DFT results

regular C-O bond adjacent to the SiO2/4H-SiC(1-100) interface, 0.4 Å into the amorphous SiO2 from interface 1, total charge 0, reaction: C-O + H2O → C-OH + H-O
functional: r2SCAN+rVV10 + transition-state theory with a kT/h prefactor
remark: one path at one site in one model; may include a change elsewhere in the stack; the reactants have a lower arrangement; not checked against measurements
log10 of the zero-point-corrected forward rate per second (at 125 °C): -9.7
log10 of the zero-point-corrected forward rate per second (at 400 °C): -0.3

near-interface Ge dangling bond with two Si and one Ge back-bonds at SiO2 on strain-relaxed Si0.75Ge0.25(001), 1.4 Å into the Si0.75Ge0.25 from interface 1, total charge 0, reaction: Ge• + HF → Ge-F + H
functional: r2SCAN + transition-state theory with a kT/h prefactor
remark: one path at one site in one model; the released atom ends up bonded, not free; not checked against measurements
log10 of the zero-point-corrected forward rate per second (at 125 °C): -5.6
log10 of the zero-point-corrected forward rate per second (at 400 °C): 2.2
log10 of the zero-point-corrected reverse rate per second (at 125 °C): 0.1
log10 of the zero-point-corrected reverse rate per second (at 400 °C): 5.6

regular Si-O bond near the interface of SiO2-covered polar GaN faces, 1.3 Å into the amorphous SiO2 from interface 1, the Ga face, (0001), of GaN against SiO2, total charge 0, reaction: among the atoms of Si-O + HCl, a step that breaks O-H and forms O-H
functional: r2SCAN + transition-state theory with a kT/h prefactor
remark: one path at one site in one model; a more direct path may be much lower; not checked against measurements
log10 of the zero-point-corrected forward rate per second (at 125 °C): 1.0
log10 of the zero-point-corrected forward rate per second (at 400 °C): 6.1
log10 of the zero-point-corrected reverse rate per second (at 125 °C): -1.6
log10 of the zero-point-corrected reverse rate per second (at 400 °C): 4.6